Ga substituting for Al (next to 3 Mg and 6 Y) in MgYAl intermetallic (space group P31m) (substitution level 1/9) was studied in PET-MAD-S 1.6 (machine-learned potential), where its ΔE_sub equals -0.65 eV.
Cd substituting for Sn in D019 Ti3Sn (substitution level 1/6) was studied in DFT (r2SCAN), where its ΔE_sub equals 1.31 eV.
Na substituting for Ti in ilmenite-type ZnTiO3 (space group R-3) (substitution level 1/8) was studied in DFT (r2SCAN), where its ΔE_sub equals 10.80 eV.
Ti substituting for Y in YFeSi (yttrium iron silicide) (space group P4/nmm) (substitution level 1/8) was studied in SevenNet-0 (machine-learned potential), where its ΔE_sub equals 0.06 eV.
Ag substituting for Zn (site 2 of 3) in Zn2SiO4-V (space group Imma) (1 in 8) was studied in r²SCAN+rVV10, where its ΔE_sub equals 3.91 eV.
Within r²SCAN+rVV10, Au substituting for Pb in CsPbCl2Br (space group Cmmm) (1 in 6) (remark: doubtful) is found to have a ΔE_sub of 3.23 eV.
Within hybrid DFT (HSE06), W substituting for vanadium in L12 VRh3 (substitution level 1/8) is found to have a ΔE_sub of 0.58 eV.
Within DFT (PBEsol), Cd substituting for Hg in Hg2Mo2O7 (space group P2/c) (1 in 8) is found to have a ΔE_sub of -0.64 eV.
Within hybrid DFT (HSE06), vanadium substituting for Ti in TiRh4Zn2Al intermetallic (space group P4/mmm) (substitution level 1/4) is found to have a ΔE_sub of 1.37 eV.
Be substituting for Pb in rock-salt PbSe (space group Fm-3m) (1 in 16) was studied in DFT (PBEsol), where its ΔE_sub equals 0.56 eV.
Within DFT (PBEsol), C substituting for H in a sheet of LuHCl (substitution level 1/8) is found to have a ΔE_sub of 2.09 eV.
Mg substituting for Ag in NaAg3TiTe4 (space group P-43m) (1 in 12) was studied in MS1 (remark: doubtful: it includes the strain energy of another functional's geometry), where its ΔE_sub equals -0.67 eV.
A substitutional Zr atom in α-W (substitution level 1/32) was studied in PET-OMat-S (machine-learned potential), where its ΔE_sub equals 0.03 eV.
Within r²SCAN+rVV10, K substituting for Y in M-YNbO4 (substitution level 1/4) is found to have a ΔE_sub of 10.63 eV.
Within DFT (PBEsol), W substituting for Zr (site 1 of 2) in HfZr2TiN4 (hafnium zirconium titanium nitride) (space group P4mm) (substitution level 1/8) is found to have a ΔE_sub of 3.47 eV.
C substituting for N (4-fold site) in Hf4N5 (hafnium nitride) (space group I4/m) (substitution level 1/20) was studied in DFT (PBEsol), where its ΔE_sub equals 2.93 eV.
P substituting for As in La2AsSb (space group R-3m) (substitution level 1/7) was studied in hybrid DFT (HSE06) (remark: doubtful: it includes the strain energy of another functional's geometry), where its ΔE_sub equals 0.16 eV.
In substituting for Mo in majindeite (Mg2Mo3O8) (substitution level 1/6) was studied in SOGGA11 (remark: doubtful: it includes the strain energy of another functional's geometry), where its ΔE_sub equals 3.10 eV.
Cd substituting for Al in ZrRuAl intermetallic (space group P31m) (substitution level 1/9) was studied in DFT (PBEsol), where its ΔE_sub equals 1.33 eV.
Within optB88-vdW, Bi substituting for Sb in YZrSb (yttrium zirconium antimonide) (space group I4/mmm) (substitution level 1/10) (remark: doubtful: it includes the strain energy of another functional's geometry) is found to have a ΔE_sub of 0.79 eV.
Zn substituting for Ga (site 2 of 3) in Ga6AlSb7 (gallium aluminum antimonide) (space group Imm2) (substitution level 1/12) was studied in DFT (PBEsol), where its ΔE_sub equals 0.37 eV.
Cd substituting for Ag (13-fold site) in TiAg2Cu3Al4 intermetallic (space group Cm) (substitution level 1/6) was studied in DFT (PBEsol), where its ΔE_sub equals 0.39 eV.
Mn substituting for Cr in Hf2CrN3 (hafnium chromium nitride) (space group P-3m1) (substitution level 1/8) was studied in PET-OMat-S (machine-learned potential), where its ΔE_sub equals 0.40 eV.
Within MACE-MPA-0 (machine-learned potential), Ga substituting for Zn in HgZnS2 (mercury zinc sulfide) (space group I-42d) (substitution level 1/8) is found to have a ΔE_sub of 0.25 eV.